First-principles data

DFT (r2SCAN) run on CSb2Sc2Y2 [I4/mmm, No. 139], (100) facet, 6.7 Å thick film finished: surface energy = 1.12 J/m²
DFT (r2SCAN) run on C2Sc4SeSn [P-6m2, No. 187], neutral vacant carbon site (Va_C), 32-atom simulation cell finished: mean outward shift of the defect site's first shell of neighbours = 0.106 Å, largest shift of a host atom = 0.116 Å
PET-MAD-S 1.6 (machine-learned potential) run on LaYAl2 [P4/mmm] finished: shear modulus (Hill average) = 25.18 GPa, Young's modulus (Hill average) = 65.12 GPa, elastic constant C11 = 62.24 GPa, elastic constant C12 = 41.53 GPa, elastic constant C13 = 49.78 GPa, elastic constant C33 = 72.49 GPa
DFT (r2SCAN) run on Ru3IrS8 (ruthenium iridium sulfide) [R-3, No. 148] finished: density = 6.951 g/cm³, mean distance to the nearest neighbour = 2.323 Å, lattice constant a = 7.990 Å, lattice constant c = 9.747 Å, mean distance from Ir to its 6 nearest neighbours = 2.368 Å, mean distance from Ru to its 6 nearest neighbours = 2.346 Å